First-principles data

single O atom on the Ru(0001) surface bearing 1.9 CH3C5H4 per nm², surface cell area 1.59 nm²
functional: optB88-vdW//rev-vdW-DF2
remark: the same calculation in rev-vdW-DF2 missed its lab check on clean surfaces; the clean surface's cell may differ in width
ΔE_ads relative to the clean surface (positive = weaker adsorption): 0.02 eV

Al(C2H5)3 adsorbed on Al/Ni-terminated NiAl(110) precovered with 0.6 iPr-amd per nm², 1.64 nm² cell, iPr-amd: N,N'-diisopropylacetamidinate
functional: RPBE//rev-vdW-DF2
remark: the same calculation in rev-vdW-DF2 missed its lab check on clean surfaces; the clean surface's cell may differ in width
ΔE_ads relative to the clean surface (positive = weaker adsorption): 0.06 eV

SiH₃SiH₂ on silicon-terminated CoSi₂(111) with a pre-existing N,N′-diisopropylacetamidinate (iPr-amd) coverage of 1.3 per nm², 1.49 nm² cell, iPr-amd: N,N'-diisopropylacetamidinate
functional: rev-vdW-DF2
remark: this method missed its lab check on clean surfaces; a bond is so stretched that an adsorbate may be little more than its pieces; the clean surface was searched harder than the layer; the clean surface's cell may differ in width
ΔE_ads relative to the clean surface (positive = weaker adsorption): 0.53 eV

SiH₄* on Ni/Si-terminated NiSi(111) bearing 1.9 pre-adsorbed N,N′-dimethylacetamidinate (Me-amd) ligands per nm², 1.54 nm² cell, Me-amd: N,N'-dimethylacetamidinate
functional: r2SCAN+rVV10//rev-vdW-DF2
remark: the same calculation in rev-vdW-DF2 missed its lab check on clean surfaces; an adsorbed state may be short-lived; the search may have missed a lower arrangement of the layer; the clean surface's cell may differ in width
ΔE_ads relative to the clean surface (positive = weaker adsorption): 0.06 eV